When Pr2ZnMnO6 (space group C2/m) is calculated with r²SCAN+U shifted to the HSE06 gap, the refractive index at 589 nm (at 38° from a) is 2.36, the refractive index at 589 nm (at 12° from b) is 2.37 and the refractive index at 589 nm (along c) is 2.42.
We ran r²SCAN+rVV10 shifted to the HSE06 gap on PuAgCsS$_{3}$ (space group Cmcm) and found that its refractive index at 589 nm (along a) is 3.40, its refractive index at 589 nm (along b) is 2.39 and its refractive index at 589 nm (along c) is 4.33.
We ran r²SCAN shifted to the HSE06 gap on BeMgS$_{2}$ (space group Cm) and found that its refractive index at 589 nm (at 19° from a) is 2.15, its refractive index at 589 nm (along b) is 2.15 and its refractive index at 589 nm (at 10° from c) is 2.16.
When SnTeSe (space group C2/m) is calculated with r²SCAN+rVV10 shifted to the HSE06 gap, the refractive index at 589 nm (at 16° from a) is 3.42, the refractive index at 589 nm (along b) is 4.02 and the refractive index at 589 nm (at 13° from c) is 4.11.
We ran r²SCAN shifted to the HSE06 gap on SrZr(PO4)2 (space group P-1) and found that its refractive index at 589 nm (at 32° from c) is 1.72, its refractive index at 589 nm (at 54° from a) is 1.74 and its refractive index at 589 nm (at 36° from b) is 1.75.
We ran r²SCAN+rVV10 shifted to the HSE06 gap on SnU$_{3}$K$_{2}$S$_{8}$ (space group R3m) and found that its refractive index at 589 nm (across c) is 3.24 and its refractive index at 589 nm (along c) is 2.13.
When MgV3O(PO4)3 (space group P21/m) is calculated with r²SCAN+U shifted to the HSE06 gap, the refractive index at 589 nm (at 18° from c) is 1.78, the refractive index at 589 nm (along b) is 1.79 and the refractive index at 589 nm (at 29° from a) is 1.85.
We ran r²SCAN shifted to the HSE06 gap on LaAsS$_{3}$ (space group Pna2$_{1}$) and found that its refractive index at 589 nm (along a) is 3.30, its refractive index at 589 nm (along b) is 3.21 and its refractive index at 589 nm (along c) is 3.26.
When PbCaRbF$_{7}$ (space group Cmcm) is calculated with r²SCAN shifted to the HSE06 gap, the refractive index at 589 nm (along a) is 1.52, the refractive index at 589 nm (along b) is 1.51 and the refractive index at 589 nm (along c) is 1.49.
We ran r²SCAN shifted to the HSE06 gap on InKAs$_{2}$O$_{7}$ (space group P$\bar{1}$) and found that its refractive index at 589 nm (at 55° from a) is 1.70, its refractive index at 589 nm (at 30° from b) is 1.70 and its refractive index at 589 nm (at 33° from c) is 1.71.
When SiBCNH$_{3}$Cl$_{5}$ (space group P2$_{1}$/m) is calculated with r²SCAN+rVV10 shifted to the HSE06 gap, the refractive index at 589 nm (along b) is 1.65, the refractive index at 589 nm (at 41° from c) is 1.69 and the refractive index at 589 nm (at 46° from a) is 1.72.
We ran r²SCAN shifted to the HSE06 gap on NdAgP4O12 (space group P21/c) and found that its refractive index at 589 nm (along b) is 1.64, its refractive index at 589 nm (along a) is 1.65 and its refractive index at 589 nm (perpendicular to the ab plane) is 1.67.
When SnBeN$_{2}$ (space group Pna2$_{1}$) is calculated with r²SCAN shifted to the HSE06 gap, the refractive index at 589 nm (along a) is 2.46, the refractive index at 589 nm (along b) is 2.52 and the refractive index at 589 nm (along c) is 2.53.
When Sn$_{2}$P$_{2}$Se$_{6}$ (space group P2$_{1}$/c) is calculated with r²SCAN+rVV10 shifted to the HSE06 gap, the refractive index at 589 nm (at 11° from c) is 3.71, the refractive index at 589 nm (along b) is 3.73 and the refractive index at 589 nm (at 45° from a) is 3.97.
We ran r²SCAN shifted to the HSE06 gap on K2Te2O5 (space group P21/c) and found that its refractive index at 589 nm (at 23° from a) is 1.88, its refractive index at 589 nm (along b) is 1.91 and its refractive index at 589 nm (at 27° from c) is 1.97.
When NpCa$_{3}$Na$_{2}$S$_{6}$ (space group C2/m) is calculated with r²SCAN shifted to the HSE06 gap, the refractive index at 589 nm (along b) is 2.21, the refractive index at 589 nm (at 9° from a) is 2.23 and the refractive index at 589 nm (nearly perpendicular to the ab plane) is 2.29.
We ran r²SCAN+rVV10 shifted to the HSE06 gap on BiSbO3 (space group Pnnm) and found that its refractive index at 589 nm (along a) is 2.28, its refractive index at 589 nm (along b) is 2.29 and its refractive index at 589 nm (along c) is 2.47.
We ran r²SCAN+rVV10 shifted to the HSE06 gap on C$_{19}$H$_{15}$F$_{3}$N$_{2}$ (space group P$\bar{1}$) and found that its refractive index at 589 nm (at 54° from a) is 1.77, its refractive index at 589 nm (at 42° from a) is 1.79 and its refractive index at 589 nm (at 31° from c) is 1.97.
We ran r²SCAN+rVV10 shifted to the HSE06 gap on In$_{2}$BaP$_{2}$ (space group P6$_{3}$/mmc) and found that its refractive index at 589 nm (across c) is 3.84 and its refractive index at 589 nm (along c) is 4.43.
When Y$_{4}$TeSe$_{5}$ (space group C2/m) is calculated with r²SCAN+rVV10 shifted to the HSE06 gap, the refractive index at 589 nm (at 33° from c) is 2.72, the refractive index at 589 nm (along b) is 2.88 and the refractive index at 589 nm (at 15° from a) is 2.89.
We ran r²SCAN shifted to the HSE06 gap on Na$_{3}$La$_{2}$B$_{3}$O$_{9}$ (space group Amm2) and found that its refractive index at 589 nm (along a) is 1.73, its refractive index at 589 nm (along b) is 1.74 and its refractive index at 589 nm (along c) is 1.73.
We ran r²SCAN+rVV10 shifted to the HSE06 gap on Eu2I3Br (space group P3m1) and found that its refractive index at 589 nm (across c) is 1.98 and its refractive index at 589 nm (along c) is 1.88.
We ran r²SCAN+U shifted to the HSE06 gap on V$_{3}$O$_{2}$F$_{5}$ (space group Immm) and found that its refractive index at 589 nm (along a) is 1.64, its refractive index at 589 nm (along b) is 1.79 and its refractive index at 589 nm (along c) is 1.59.
We ran r²SCAN+rVV10 shifted to the HSE06 gap on C$_{12}$H$_{8}$CdI$_{2}$N$_{2}$ (space group C2/c) and found that its refractive index at 589 nm (at 32° from c) is 1.79, its refractive index at 589 nm (along b) is 2.09 and its refractive index at 589 nm (at 46° from a) is 2.30.
When NbLiO$_{3}$ (space group Pbcm) is calculated with r²SCAN shifted to the HSE06 gap, the refractive index at 589 nm (along a) is 2.29, the refractive index at 589 nm (along b) is 2.26 and the refractive index at 589 nm (along c) is 2.31. In experiments on NbLiO3 (R3c), the refractive index is 2.203 (at 632.8 nm, along c, 298 K). In experiments on NbLiO3 (trigonal, R3c), the refractive index is 2.229 (single crystal, at 1150 nm, in the basal plane).
When C$_{12}$H$_{12}$F$_{6}$N$_{4}$Si (space group P$\bar{1}$) is calculated with r²SCAN+rVV10 shifted to the HSE06 gap, the refractive index at 589 nm (at 56° from a) is 1.49, the refractive index at 589 nm (at 35° from c) is 1.81 and the refractive index at 589 nm (at 38° from a) is 1.98.
When BiMg$_{2}$Cs$_{2}$Sb (space group P4mm) is calculated with r²SCAN+rVV10 shifted to the HSE06 gap, the refractive index at 589 nm (across c) is 3.47 and the refractive index at 589 nm (along c) is 3.24.
When PdCaP$_{2}$O$_{7}$ (space group Imma) is calculated with r²SCAN shifted to the HSE06 gap, the refractive index at 589 nm (along a) is 1.78, the refractive index at 589 nm (along b) is 1.84 and the refractive index at 589 nm (along c) is 1.88.
We ran r²SCAN+U+rVV10 shifted to the HSE06 gap on MnHgI$_{3}$ (space group P$\bar{1}$) and found that its refractive index at 589 nm (at 33° from b) is 2.14, its refractive index at 589 nm (at 60° from a) is 2.39 and its refractive index at 589 nm (at 44° from c) is 2.80.
We ran r²SCAN+U+rVV10 shifted to the HSE06 gap on MnIBr (space group P2$_{1}$/c) and found that its refractive index at 589 nm (nearly perpendicular to the bc plane) is 2.09, its refractive index at 589 nm (along b) is 2.14 and its refractive index at 589 nm (at 3° from c) is 2.15.
We ran r²SCAN shifted to the HSE06 gap on PuSc$_{6}$O$_{12}$ (space group R$\bar{3}$) and found that its refractive index at 589 nm (across c) is 2.18 and its refractive index at 589 nm (along c) is 2.11.
When BaCo2P2 (space group P3221) is calculated with r²SCAN shifted to the HSE06 gap, the refractive index at 589 nm (across c) is 3.08 and the refractive index at 589 nm (along c) is 3.00.